DFT results

Calculations on the reaction Rh(C2H4)2(acac)* → Rh(C2H4)(acac)* + C2H4* on Rh(111) precovered with 6.4 CH3 per nm² (1.57 nm² cell, acac: acetylacetonate) with harmonic transition-state theory on RPBE//rev-vdW-DF2 (remark: a lower path may have been missed; DFT didn't follow the whole path; may be too fast, as any rise to the separated fragments isn't counted) yield a log10 of the reaction probability per collision from the gas (300 °C, if the layer doesn't block it) of -39.3. With harmonic transition-state theory on r²SCAN+rVV10//rev-vdW-DF2, we obtain for the reaction IrCp(CO)2* → Ir(CO)2* + (Cp)* on Ir(111) precovered with 5.0 O per nm² (1.61 nm² of surface per periodic cell) (remark: the same calculation in rev-vdW-DF2 missed its lab check on clean surfaces' barriers; DFT didn't follow the whole path; may be too fast, as any rise to the separated fragments isn't counted) a log10 of the reaction probability per collision from the gas (300 °C, if the layer doesn't block it) of 0.0. Calculations on the reaction Mo(CH2CHCH2)Cp(CO)2* → Mo(CH2CHCH2)(CO)2* + (Cp)* on Mo(321) precovered with 10.8 NH per nm² (1.67 nm² of surface per periodic cell) with harmonic transition-state theory on rev-vdW-DF2 (remark: this method missed its lab check on clean surfaces' barriers; the path may rise further; only an estimate, as no saddle converged; may be too fast, as any rise to the separated fragments isn't counted) yield a log10 of the reaction probability per collision from the gas (300 °C, if the layer doesn't block it) of -16.2. Calculations on the reaction SiH3Cl* → SiH2Cl* + H* on Ni/Si-terminated NiSi(111) precovered with 6.9 Cl per nm² (1.16 nm² cell) with harmonic transition-state theory on RPBE//rev-vdW-DF2 (remark: any barrier to entering the layer is left out) yield a log10 of the reaction probability per collision from the gas (300 °C, if the layer doesn't block it) of -15.8.